hybrid DFT (HSE06) run on Ni4InSb (space group C2/m), lattice fixed to that of Ni4AgSb (remark: without LO-TO splitting) finished: highest optical phonon frequency at Γ = 262 1/cm
DFT-PBEsol run on MnP-type PdSi (space group Pnma), -1.2% uniaxial strain along [001] (remark: without LO-TO splitting) finished: highest optical phonon frequency at Γ = 384 1/cm